InGaZnO₄ (amorphous), Zn atom (bonded to 3 O and 1 H; to 4 O without the defect; 1.57 Å from the defect) at an O vacancy holding one H (charge -1; as H on metal; the missing O was bonded to 2 Ga and 1 Zn; nearest metals Zn at 1.6 Å, Ga at 1.8 Å, Ga at 1.9 Å, Zn at 3.2 Å and In at 3.3 Å); HSE06 on r2SCAN geometries (remark: such values missed their lab check; a learned potential made the glass; it may ionize in a larger cell; metals trap two of the electrons, and in HSE06 such forms are almost never as stable as charge +1); electric quadrupole interaction constant C_Q(⁶⁷Zn): 18.8 MHz